Calculated properties

- gaseous ReO3(OMe)⁻, doublet, anion of: methoxotrioxorhenium: ωB97X-D3(BJ) highest Hirshfeld spin population of any monatomic O ligand on the central Re atom 0.28, Hirshfeld spin on the OMe ligand 0.07